Calculated properties

compound  system  method  remark  result
clean Mo(110) surface  etch step CCl4(g) → CCl (on 3 Mo) + 3 Cl (each on 3 Mo) (CCl4 breaking its C-Cl bond), surface area of 1.12 nm² per cell  r2SCAN+rVV10  not checked against measurements  ΔE_rxn (separated reactants → product) -9.67 eV
the reaction Ru(Cp)* + O* → Ru* + cyclo[CH(O)CHCHCHCH]* on Ru(0001)  -  rev-vdW-DF2  this method puts whole depositions too far uphill  energy change of the surface reaction, each species adsorbed on its own 1.44 eV